Calculated properties

1. SrRh2Al2 in #129: r2SCAN volume-normalised absorption cross-section of a small spherical particle in water over 400–700 nm 20 μm²/μm³, volume-normalised absorption cross-section of a small spherical particle in water over 700–1350 nm 4.9 μm²/μm³
2. YPd3 in P63/mmc: r2SCAN volume-normalised absorption cross-section of a small spherical particle in water over 400–700 nm 11 μm²/μm³, volume-normalised absorption cross-section of a small spherical particle in water over 700–1350 nm 6.1 μm²/μm³
3. CaPtAl4Ge2 in #166: r2SCAN volume-normalised absorption cross-section of a small spherical particle in water over 400–700 nm 11 μm²/μm³, volume-normalised absorption cross-section of a small spherical particle in water over 700–1350 nm 7.9 μm²/μm³
4. Ca3Mg2Ga in Cmmm: r2SCAN volume-normalised absorption cross-section of a small spherical particle in water over 400–700 nm 30 μm²/μm³, volume-normalised absorption cross-section of a small spherical particle in water over 700–1350 nm 7.0 μm²/μm³